amorphous SiO2 with 4.1 OH per nm², trimethylaluminium adsorbed on a full inhibitor layer of acetic acid (bound by AcOH + OH* → C2H3O2* + H2O; 3.4 per nm²), less one molecule per cell,, 1.45 nm² cell, gas at 10 Pa by transition-state theory on rev-vdW-DF2//r2SCAN+rVV10 (remark: not checked against measurements; one patch of a glass that a learned potential made; the slab has a lower form; with estimated vibrations) -> log10(equilibrium coverage) of the molecularly adsorbed species at 250 °C, as a fraction of sites and with reactions neglected -5.1